Task: estimate the DFT (r2SCAN) result for CuIn2SnBi in P3m1 (on the lattice of AuIn2SnBi).
Answer: minimum optical phonon frequency ω_min at the Γ point (imaginary modes negative) 30.90 cm⁻¹

Task: estimate the DFT (LDA) result for RbPCl6 in C2/m.
Answer: minimum optical phonon frequency ω_min at the Γ point (imaginary modes negative) 31.52 cm⁻¹